DFT results

Calculations on monoclinic KTlCu4Nb2S8 (Pm, No. 6) with r2SCAN+SOC (remark: doubtful: the cell and its end members may not have kept one structure) yield a KCu2NbS4–TlCu2NbS4 mixing energy (Ama2 endmembers as reference) of -0.251 meV per atom.